DFT results

formula  space group  case  method  first inflection point of the O K-edge with a full core hole [eV]  energy of the first absorption maximum at the oxygen K edge in the full-core-hole (FCH) approximation [eV]  O K-edge XANES first-peak cross section (full core hole) [Mb]  O K-edge XANES main peak position with a full core hole [eV]
Cd3IrO6  Ia-3  element: O, hole: whole  r2SCAN, with a whole hole  528.2  528.6  0.285  533.9